- La4PdSe2S [P2/m]: r2SCAN+rVV10 volume-normalized absorption cross section of a small nanosphere in water (400–700 nm) 21 μm²/μm³, volume-normalized absorption cross section of a small nanosphere in water (700–1350 nm) 13 μm²/μm³
- La3AgZn2 [No. 123]: DFT-r2SCAN Zn 3d PDOS per atom integrated over occupied states 9.9, DOS-weighted average of E − EF over occupied Zn 3d states -7.12 eV
- K3AuSe2 [R-3c]: r2SCAN+rVV10 effective mass of electrons 0.42 m₀
- Hf6MnSi2 [No. 189]: DFT-r2SCAN unsigned on-site spin magnetic moment (Mn, w/ SOC) 2.47 Bohr magnetons, total spin magnetization with SOC 2.40 μB per formula unit
- Rh3In [No. 139]: DFT-r2SCAN elastic stiffness constant C11 294 GPa, elastic stiffness constant C12 173 GPa, elastic stiffness constant C13 175 GPa, elastic stiffness constant C33 304 GPa, elastic stiffness constant C44 115 GPa, elastic stiffness constant C66 99.1 GPa
- V3O5F [No. 2]: r2SCAN+U mean Bader atomic volume of vanadium 7.3 Å3, mean Bader atomic volume of oxygen 11.9 Å3, mean Bader atomic volume of fluorine 10.8 Å3
- Ta3AuN [No. 63]: DFT-r2SCAN elastic stiffness constant C44 57.6 GPa, elastic stiffness constant C55 85.4 GPa, elastic stiffness constant C66 135 GPa
- Ca3CoN3 [Cmcm]: DFT-r2SCAN highest spin moment in any atom-centred sphere 1.38 Bohr magnetons